Computed values

Fe2Rh6Ir (space group C2/m) was studied in r2SCAN, where its elastic stiffness constant C11 equals 423 GPa, its elastic stiffness constant C12 equals 174 GPa, its elastic stiffness constant C13 equals 157 GPa, its elastic stiffness constant C22 equals 426 GPa, its elastic stiffness constant C23 equals 149 GPa and its elastic stiffness constant C33 equals 447 GPa.